DFT results

Formula & Symmetry & System & Functional & Result \\
\hline
Ti-Mo compound TiMo6 & Fmmm & (1 0 0) surface, film thickness 6.3 Å & DFT (PBEsol) & γ_surf 3.42 J/m^2 \\
CrZn6 & I4/mmm & - & DFT (PBEsol) & density of states within about 0.4 eV of the Fermi energy 0.460 states/eV per atom; max. atomic spin moment ms 1.429 μB \\